Calculated properties

| Crystal | Space group | Case | Functional | Result | experimental value |
|---|---|---|---|---|---|
| Fe3Pt4Al | Pmmm | (112) surface | r2SCAN | E_surf 1.64 J/m² | - |
| MgIn2Te2Se2 | C2 | - | the RPA on the bulk modulus (on r2SCAN's orbitals) | B_RPA 30 GPa | - |
| CuNi9O10 | P-1 | - | r2SCAN+U | density 6.80 g/cm^3; energy relative to the most stable decomposition products 26 meV atom⁻¹ | - |
| Rb2PbSe2 | P2_1/c | - | r2SCAN+rVV10 | cell volume per atom 38.0 Å³ per atom | - |
| CuAsSe | Pbcn | - | r2SCAN | density 5.62 g/cm^3; energy relative to the most stable decomposition products -30 meV atom⁻¹; cohesive energy E_c 3.27 eV per atom | density 5.5 g/cm³ (single crystal, measured density) |
| Ag2BeSnTe4 | I-4 | - | a photovoltaic cell's simulation (drift-diffusion, with HSE06's gap and AMSET on r2SCAN's bands) | optical-to-electrical conversion efficiency under 638 nm laser irradiation 22.7 %; fill factor (FF) under a 638 nm laser 76 %; short-circuit current per unit incident power under 638 nm laser illumination 515 mA/W; Voc (638 nm laser) 0.58 V | - |
| MgMn5O8 | I-4m2 | - | r2SCAN+U | cell volume per atom 11.1 Å³ per atom | - |
| Ta2O5 | C2 | - | an optimally tuned hybrid (PBE-based) | tuned short-range exact-exchange mixing parameter 22.0 %; Wannier function spread (tuning orbital) 1.14 Å² | - |
| Mn3GaN | Pm-3m | - | r2SCAN | ΔE_f -0.41 eV per atom | - |
| Na4OCl2 | I4/mmm | - | r2SCAN | shear modulus G 19 GPa; elastic modulus 47 GPa | - |
| Sc4Ru7Ge6 | Im-3m | - | r2SCAN | shear modulus G 85 GPa; elastic modulus 218 GPa | - |
| Al2CS | R-3m | - | r2SCAN | shear modulus G 28 GPa; elastic modulus 69 GPa | - |
| Fe2ReAl | P4/mmm | - | r2SCAN | largest atom-resolved magnetic moment 2.47 μ_B; saturation magnetic polarisation J_s 0.00 T; magnitude of the spin polarization at the Fermi level 0.00 %; E(lowest non-FM order) − E(FM) -330 meV per magnetic atom | - |
| LiAgO2 | P2_1/c | - | r2SCAN | ΔE_f -0.88 eV per atom | - |
| HfMnGe | Pnma | (013) face | r2SCAN | E_surf 1.94 J/m² | - |
| MgCd2ZnTe4 | I-4 | - | DD-r2SCANH with spin-orbit coupling | computed energy band gap 2.26 eV | - |